Calculated properties

1. V_O close to the interface in SiO₂/Si(001) model 2, 0.8 angstroms inside the silicon from interface 1: HISS (remark: one site in one model; shallow levels aren't counted) thermodynamically stable charge state across the entire band gap of Si 0.00 e